Simulation summary

Within MACE-MPA-0 (machine-learned potential), Sc2RhPd (P4/mmm) is found to have a compression modulus of 117 GPa.
Within MACE-MPA-0+D3(BJ) (machine-learned potential), AlHfTaO6 (P42nm) is found to have a compression modulus of 210 GPa.
Within DFT (PBEsol), Ca2PtSe (R-3m) is found to have a compression modulus of 55 GPa.
YRuP (P-62m) was studied in DFT (PBEsol), where its compression modulus equals 164 GPa.
Within PET-MAD-S 1.6 (machine-learned potential), In5GaSb6 (C222) is found to have a compression modulus of 44 GPa.
Zn4Se3Te (P3m1) was studied in Stillinger-Weber (force field), where its compression modulus equals 76 GPa.
Within MACE-MPA-0 (machine-learned potential), CoIn4 (I4/mmm) is found to have a compression modulus of 55 GPa.
Within PET-OMAD-S (machine-learned potential), Al4GaNAs4 (I-4) is found to have a compression modulus of 84 GPa.
VZnBr4 (C2/m) was studied in HSE06+D3(BJ) (remark: not the ground state), where its compression modulus equals 28 GPa.
Within DFT (PBEsol), Ta4CuIrAl4 (Amm2) is found to have a compression modulus of 180 GPa.
Sr2Au3Sn (R-3m) was studied in DFT (PBEsol), where its compression modulus equals 71 GPa.
Within DFT (r2SCAN), Sc2IrCu (Fm-3m) is found to have a compression modulus of 136 GPa.